DFT results

| Compound | Space group | Theory | Remark | Magnetization M [μB/atom] |
|---|---|---|---|---|
| B1 Te1 Th2 | #166 | r2SCAN+rVV10 | - | 0.00 |
| As12 Ba3 Co4 Fe8 K3 | #65 | r²SCAN | - | 0.00 |
| PtGe3 | P-3m1 | r²SCAN | - | 0.00 |
| NaFe$_{2}$Cl$_{8}$ (sodium iron chloride) | #12 | r2SCAN+U+rVV10 | - | 0.00 |
| TiCu4As2P2 | R-3m | r2SCAN+rVV10 | - | 0.00 |
| Ca1 F1 Ir1 O3 | #194 | r²SCAN | - | 0.00 |
| Cu2 Ni1 O6 Si1 | #146 | r2SCAN+U | - | 0.20 |
| BaLaV$_{2}$O$_{6}$ (barium lanthanum vanadium oxide) | #129 | r2SCAN+U | - | 0.00 |
| YNiO$_{3}$ (yttrium nickel oxide) | #14 | r2SCANh | - | 0.20 |
| Sr2ZnCoO4 | Cmc21 | r2SCAN+U | - | 0.00 |
| La$_{2}$FeAlO$_{6}$ (lanthanum iron aluminum oxide) | #148 | r2SCAN+U | - | 0.00 |
| Nb2NiAl3 | P63/mmc | r²SCAN | - | 0.00 |
| MoF5 | C2/m | r2SCAN+U+rVV10 | - | 0.00 |
| LiMgH$_{3}$ (lithium magnesium hydride) | #51 | r²SCAN | - | 0.00 |
| Hf$_{3}$Ta$_{2}$Ga$_{2}$Si (hafnium tantalum gallium silicide) | #63 | r²SCAN | - | 0.00 |
| TiVGe (titanium vanadium germanide) | #189 | revTPSS | - | 0.23 |
| La$_{7}$Ti$_{4}$OsO$_{21}$ (lanthanum titanium osmium oxide) | #165 | r2SCAN+U | - | 0.00 |
| Au$_{2}$Sc$_{2}$SnS$_{4}$ (gold scandium tin sulfide) | #38 | r2SCAN+rVV10 | - | 0.00 |
| B2 Co1 Mn4 Si1 | #38 | r²SCAN | - | 1.55 |
| Bi$_{2}$PdO$_{4}$ (bismuth palladium oxide) | #14 | r2SCAN+rVV10 | - | 0.00 |
| V3MnNi8 | Fmmm | r²SCAN | - | 0.00 |
| Ca$_{2}$YP (calcium yttrium phosphide) | #129 | r²SCAN | the magnetic order is undecided | 0.03 |
| La$_{3}$MoO$_{6}$ (lanthanum molybdenum oxide) | #2 | r²SCAN | - | 0.00 |
| Ca$_{2}$RhSi (calcium rhodium silicide) | #129 | r²SCAN | - | 0.06 |
| LaPrAl2O6 | I-42m | r²SCAN | 4f moments left out | 0.00 |
| InZr2TiN5 | Pnma | r²SCAN | - | 0.00 |
| YBiIn2O6 | I4/mmm | r2SCAN+rVV10 | - | 0.00 |
| LiFe3Ni3SiP3 | P-6m2 | r²SCAN | the magnetic order is undecided | 0.15 |
| NiScSe | P-1 | r2SCAN+rVV10 | the magnetic order is undecided | 0.08 |
| Nb2O3 | R-3c | GGA-PBEsol | - | 0.00 |
| Sc2B3N5 | C2 | r²SCAN | - | 0.00 |
| Fe1 Mg2 Mo2 O8 Sc1 | #51 | HSE | - | 0.00 |